First-principles data

[PBE0-D3(BJ)/SMD//B3LYP-D4] H2O + Ge(OH)(GeH3)2(SiH3) → Ge(OH)2(GeH3)2 + SiH4 (in water), undissociated molecules at 1 mol/L in pure water, no explicit solvent (remark: checked against only a few measurements): Gibbs free energy of reaction at 25 °C = -12.5 kJ/mol
[rev-vdW-DF2] decomposition of adsorbed CCCC to adsorbed CCC and adsorbed atomic carbon on Al/Ni-terminated NiAl(110) (remark: this method missed its lab check): transition-state energy relative to the adsorbed reactant = 1.47 eV
[rev-vdW-DF2] Cu in place of one Ni atom 0.3 Å below the Ni/Si-terminated NiSi(111) surface, axes b < a < c: Cu height above the topmost atoms of the clean surface = -0.13 Å, off-centre displacement of the copper atom = 0.19 Å, Cu–Si NN distance = 2.37 Å, Cu–Ni NN distance = 2.58 Å, Cu Bader charge = -0.21 e, largest shift in a host atom's position = 0.23 Å
[r²SCAN+rVV10] Mo(110) with 3.6 F per nm² on its terrace, etch step *MoF2 + *F → MoF3(g) (the Mo is an adatom, and takes F from the terrace), 1.12 nm² cell: zero-point energy correction to the barrier height = -0.02 eV
[scalar-relativistic r²SCAN] He + Zr system (two neutral atoms in free space), lowest electronic state found, spin-unrestricted: N↑ − N↓ at 2.2 Å separation = 4, N↑ − N↓ at 2.4 Å separation = 4
[r²SCAN+rVV10] MeSO3H adsorbed on amorphous Si3N4 with 4.3 NH2 and 4.3 NH per nm², coverage 0.86 per nm², intact (remark: one small patch, and a learned potential made the glass; the surface is metastable, as it has a lower form; at best metastable, as a reacted form is lower in r2SCAN+rVV10): min. d(H···O), H-bond with surface N-H as the donor = 2.08 Å, largest S-C bond length change upon adsorption = -0.016 Å
[LAK on r²SCAN geometries] amorphous InGaZnO4 (a-InGaZnO4), O atom (bonded to 1 In, 1 Ga and 1 Zn; 2.80 Å from the defect) at an O vacancy (charge +2; the missing O was bonded to 1 In and 3 Zn; nearest metals Zn at 2.2 Å, In at 2.2 Å, Zn at 2.4 Å, Zn at 2.5 Å and Zn at 3.3 Å) (remark: such values missed their lab check; a learned potential made the glass): NQCC C_Q for ¹⁷O = 5.57 MHz
[a collision-limit estimate on ωB97M(2)//PBE0-D3(BJ)] gas-phase reaction [Ba(OMe)2]2 → 2 Ba(OMe)2 (remark: not checked against measurements): log10 of an upper bound on the high-pressure rate constant in s⁻¹ at 200 °C = -2.4, log10 of an upper bound on the high-pressure rate constant in s⁻¹ at 300 °C = 1.6, log10 of an upper bound on the high-pressure rate constant in s⁻¹ at 400 °C = 4.4
[transition-state theory on ωB97M-V//r²SCAN+rVV10] amorphous HfO2 surface with an OH density of 6.7 nm⁻², reaction O-H* + Ru(cymene)(chd) → O-Ru(chd)(cymene·H)* (Ru(cymene)(chd) = (1,3-cyclohexadiene)(p-cymene)ruthenium), 1.19 nm² cell, gas at 10 Pa (remark: r2SCAN+rVV10 missed its lab check on sticking probabilities; a lower path may exist; one patch of a glass that a learned potential made; with estimated vibrations): log10 of the first-order rate constant for reaction of the adsorbed species, in s⁻¹, at 250 °C = -8.5
[rev-vdW-DF2] splitting of chemisorbed SiH3F into adsorbed SiH3 and a fluorine adatom on Si-terminated NiSi2(111) (remark: not checked against measurements): reaction energy at infinite separation of the adsorbed species = -0.82 eV
[ωB97M-V//ωB97X-D3(BJ)] the gas-phase dissociative ionization e⁻ + AlEtCl2 → AlEtCl⁺ + Cl + 2 e⁻ (remark: not checked against measurements): minimum energy thermochemically required for the reaction at 0 K = 11.90 eV
[HISS] Cl-doped amorphous In-Ga-O (one Cl_O, In:Ga = 1:1) (remark: a learned potential made the glass; not checked against measurements): std. dev. of ΔEr among sites (O vacancy filling, reactant ½Cl2, charge state +2 to +1, Fermi level at the CB minimum) = 0.74 eV
[scalar-relativistic r²SCAN] Na + P system (two neutral atoms in free space), lowest electronic state found: energy of the next electron configuration found above the lowest at 2.4 Å separation = 0.51 eV
[ωB97M-V//ωB97X-D3(BJ)] gaseous Se(SiH3)2, name: bis(silyl)selenium (remark: not checked against measurements; the ion is at best metastable): EA (adiabatic) = -0.03 eV, VDE (anion) = 1.84 eV
[RPBE + transition-state theory with r²SCAN vibrations] the Al adatom on Al/Ru-terminated Os2Al3-type Ru2Al3(112), ideal cut, lowest-energy termination (remark: the same calculation in r2SCAN missed its lab check on pure metals' adatoms; this ideal face wouldn't be stable in equilibrium; uses lower magnetic states in which it wasn't relaxed): log₁₀(D∥ / cm² s⁻¹) of the defect at 300 °C, parallel to [-110] = -8.4
[ωB97M-V//ωB97X-D3(BJ)] gaseous MoO(OiPr), name: isopropoxooxomolybdenum (remark: not checked against measurements): EA (adiabatic) = 1.05 eV
[scalar-relativistic ωB97M-V] K + Tc system (two neutral atoms in free space), lowest electronic state found, relative to the separate atoms (remark: not checked against measurements): energy relative to the separated atoms at R = 2 Å = 1.815 eV, energy relative to the separated atoms at R = 2.2 Å = 0.822 eV, energy relative to the separated atoms at R = 2.4 Å = 0.058 eV, energy relative to the separated atoms at R = 2.6 Å = -0.426 eV
[r²SCAN on rescaled PBEsol geometries] Co (cobalt) (space group P63/mmc, #194), isolated [10-10] wire in vacuum, 0.86 nm in diameter,, 24 atoms per repeat, 300 K, current along the wire (remark: not checked against measurements; a lower magnetic state may have been missed): ballistic conductance Gb = 5.98 G₀, Sharvin conductance per unit cross section GSh/A = 0.779 ×10¹⁵ S/m², Sharvin conductance per unit area relative to the bulk value = 0.757, conductivity relative to bulk at the same constant relaxation time = 0.694, relative contribution of the majority spin channel to the total ballistic conductance = 63 %
[transition-state theory on HSE06-D3(BJ)//r²SCAN+rVV10] amorphous TiO2 surface with an OH density of 4.1 nm⁻², reaction [C4H9S]* + Ti(NMe2)4 → NMe2* + [C4H9S]Ti(NMe2)3 (Ti(NMe2)4 = tetrakis(dimethylamido)titanium) at a full inhibitor layer of butanethiol (bound by BuSH + OH* → C4H9S* + H2O; 2.7 per nm²), 1.46 nm² cell, gas at 10 Pa (remark: not checked against measurements; no saddle was found; one patch of a glass that a learned potential made; the products lie above the transition state; with estimated vibrations): log10 of the reaction probability at 250 °C = -4.1
[r²SCAN+rVV10] Au_4 on clean GaN(10-10), lowest heaped or upright form: minimum Au–Au distance within the cluster = 2.54 Å, minimum distance to surface N atoms = 2.07 Å, sum of the Bader charges of the cluster atoms = -0.28 e, total Hirshfeld spin moment of the cluster = 0.0 μB, binding energy of the cluster to the surface, relative to the free cluster in the same frozen geometry (positive if bound) = 5.49 eV
[r²SCAN+rVV10] rock salt AlN with Ga on 33.3% of the cation sites, stress-free, one quasi-random Al32Ga16N48 cell: effective number of nearest neighbors of Al = 6.0, average length of bonds to Al = 2.035 Å, effective number of nearest neighbors of Ga = 6.0, average length of bonds to Ga = 2.073 Å, effective number of nearest neighbors of N = 6.0, average length of bonds to N = 2.047 Å
[RPBE//r²SCAN+rVV10] α-cristobalite SiO2(101) with 4.9 single silanols per nm², reaction O-Ru(EtCp)* + H2O → O-Ru(OH)* + EtCpH (co-reactant's ligand exchange; following O-H* + Ru(EtCp)(dmpd) → O-Ru(EtCp)* + Hdmpd; the grafted Ru is bonded to one O and one OH of the surface; dmpd = 2,4-dimethylpentadienyl), 1.63 nm² cell (remark: r2SCAN+rVV10 missed its lab check on barriers; a lower path may exist; a spin crossing wasn't calculated): activation barrier from the adsorbed state = 1.16 eV, TS energy vs. separated reactants = 0.70 eV, reverse activation barrier with an intermediate as starting state = 0.43 eV, energetic span δE, max(Ej − Ei) with state j after state i, desorption included = 2.90 eV
[PBE0-D3(BJ)//ωB97X-D3(BJ)] RhF(NH2)(g) dissociating to RhF(g) and NH2(g) (remark: not checked against measurements; a ground state's spin is unsure): ΔE_diss(0 K) = 2.86 eV
[r²SCAN+rVV10] pseudomorphic platinum on aluminum (111), 3 monolayers: work function Φ = 5.82 eV, minimum interatomic distance between the first monolayer and substrate Al = 2.53 Å, surface-layer spin moment per atom, magnitude, from Hirshfeld analysis = 0.19 μB, surface-layer d-band centre with respect to the Fermi level = -2.17 eV
[PBE0-D3(BJ)//ωB97X-D3(BJ)] the gas-phase ion-pair formation e⁻ + CH2FCF2 → C2HF3⁺ + H⁻ + e⁻, parent molecule: 1,1,2-trifluoroethyl radical (remark: not checked against measurements): minimum energy thermochemically required for the reaction at 0 K = 11.05 eV
[r²SCAN+rVV10] In-substituted wurtzite Zn0.67Mg0.33O (cation-site fraction 8.33%) with compensating cation vacancies (cation-site fraction 4.17%), stress-free, one quasi-random Zn26Mg16In4O48 cell (remark: not checked against measurements): a-axis lattice constant = 3.329 Å, c-axis lattice parameter = 4.929 Å
[harmonic transition-state theory on rev-vdW-DF2] elementary step AlF3* → AlF2* + F* at the Al/Co-terminated (110) surface of CoAl (remark: this method missed its lab check on barriers): 200 °C forward rate constant, log10(k/s⁻¹) = 6.4, 300 °C forward rate constant, log10(k/s⁻¹) = 7.6, 400 °C forward rate constant, log10(k/s⁻¹) = 8.5, log10(k_rev/s⁻¹) at 300 °C, per site at unit coverages = 11.4, log10 of the reactive sticking probability at 300 °C = 0.0
[r²SCAN] HfO2:Sr (Pca2₁, 3.12% cation-site substitution, 1.56% of O sites vacant for charge balance), clamped to the polar phase's (111) plane at -3% biaxial strain, in its own lowest orientation, one quasi-random Hf31SrO63 cell (remark: not checked against measurements): shortest edge length of the pseudo-cubic unit cell = 4.997 Å, intermediate pseudocubic lattice parameter = 5.023 Å, maximum pseudocubic lattice parameter = 5.192 Å
[PBEsol on r²SCAN geometries] AlN (aluminum nitride) (space group P63mc, #186), substitutional Bi on the N site at the (10-10) IDB*, charge 0 (remark: not checked against measurements): ΔE_seg (site adjacent to the fault plane, nearest position, negative = segregation favored) = 0.170 eV, E_seg at the most stable site near the fault, negative for binding = -0.057 eV
[r²SCAN] Cl_O defect in amorphous In2O3, charge +1, as a chloride ion, with Cl bonded to In at 2.45 Å, In at 2.61 Å, In at 2.68 Å, In at 2.95 Å (remark: a learned potential made the glass): harmonic frequency of the defect's highest localized mode with the host clamped = 284 cm-1, net charge on that Cl (Bader partitioning) = -0.61 e
[r²SCAN] amorphous In-Zn mixed oxide with a molar In-to-Zn ratio of 1:2, O atom (bonded to 2 In and 2 Zn; 3.99 Å from the defect) at an O vacancy holding one H (charge +1; as H on metal; the missing O was bonded to 1 In and 3 Zn; nearest metals Zn at 1.6 Å, Zn at 2.3 Å, In at 2.3 Å, Zn at 2.9 Å and Zn at 3.6 Å) (remark: such values missed their lab check; a learned potential made the glass; includes a lasting rearrangement of the glass): NQCC C_Q for ¹⁷O = 3.93 MHz, η (EFG) = 0.41
[r²SCAN+rVV10] bare WC(0001), ending in W, bis(ethylcyclopentadienyl)ruthenium adsorbed, 0.88 nm² cell (remark: not checked against measurements; crowded by its periodic images; the adsorbed molecule has a nearly broken bond): energy of molecular adsorption, with negative values meaning bound = -3.23 eV